tetragonal Ba$_2$HgFeS$_4$ in P4/mmm, +1% biaxial strain in the (110) plane; DFT (PBEsol); strain perpendicular to the (110) plane: -0.513 %